An ordered monolayer of the phosphonic acid C6H6F9O3P (R-PO(OH)2 → RPO3H* + H*, R = 1H,1H,2H,2H-perfluorohexyl, H* on a surface anion) on bare monoclinic HfO2(-111) (2.29 molecules per nm², 1 per cell) was studied in rev-vdW-DF2 (remark: not checked against measurements; protons moved, so the layer isn't quite the equation's product), where its reaction energy per molecule relative to the uncoated surface and gas-phase molecules (negative = favorable) equals -4.06 eV and its area-normalized reaction energy with respect to the uncoated substrate and the vapor (negative values favorable) equals -9.3 eV/nm².
Within rev-vdW-DF2, an ordered monolayer of the thiol C11H24OS (R-SH → RS* + ½ H2, R = 11-hydroxyundecyl) on bare Cu(100) (5.26 molecules per nm², 2 per cell) (remark: not checked against measurements; without the metal adatoms that real thiolates bind) is found to have a reaction energy per molecule relative to the uncoated surface and gas-phase molecules (negative = favorable) of -2.37 eV and an area-normalized reaction energy with respect to the uncoated substrate and the vapor (negative values favorable) of -12.5 eV/nm².
Within BEEF-vdW on rev-vdW-DF2 geometries, an ordered monolayer of the carboxylic acid C12H24O3 (R-COOH → RCOO* + ½ H2, R = 11-hydroxyundecyl) on bare (0001)-oriented ruthenium surface (molecular coverage 5.29 nm⁻², 1 per periodic cell) (remark: not checked against measurements) is found to have a reaction energy per molecule relative to the uncoated surface and gas-phase molecules (negative = favorable) of -1.81 eV and a Φ_bare of 5.23 eV.
An ordered monolayer of the thiol C12H10S (R-SH → RS* + H*, R = biphenyl-4-yl, H* on a surface anion) on adsorbate-free α-Al2O3(0001) (molecular coverage 5.11 nm⁻², 2 per periodic cell) was studied in optB88-vdW on rev-vdW-DF2 geometries (remark: not checked against measurements), where its reaction energy per molecule relative to the uncoated surface and gas-phase molecules (negative = favorable) equals -2.21 eV.
Within optB88-vdW on rev-vdW-DF2 geometries, an ordered monolayer of the sulfonic acid C18H38O3S (R-SO3H → RSO3* + H*, R = octadecyl, H* on a surface anion) on bare (101) surface of anatase TiO2 (molecular coverage 2.58 nm⁻², 1 per periodic cell) (remark: not checked against measurements) is found to have a reaction energy per molecule relative to the uncoated surface and gas-phase molecules (negative = favorable) of -4.07 eV.
Within r2SCAN+rVV10 on rev-vdW-DF2 geometries, an ordered monolayer of the phosphonic acid C10H6F17O3P (R-PO(OH)2 → RPO3H* + ½ H2, R = 1H,1H,2H,2H-perfluorodecyl) on bare Mo(110) (3.58 molecules per nm², 1 per cell) (remark: not checked against measurements) is found to have a reaction energy per molecule relative to the uncoated surface and gas-phase molecules (negative = favorable) of -3.72 eV and a Φ_bare of 4.76 eV.
Within rev-vdW-DF2, an ordered monolayer of the alcohol C8H18O (R-OH → RO* + ½ H2, R = octyl) on bare (110)-oriented tungsten surface (molecular coverage 3.54 nm⁻², 1 per periodic cell) (remark: not checked against measurements) is found to have a reaction energy per molecule relative to the uncoated surface and gas-phase molecules (negative = favorable) of -2.18 eV, an area-normalized reaction energy with respect to the uncoated substrate and the vapor (negative values favorable) of -7.7 eV/nm² and a Φ_bare of 5.06 eV.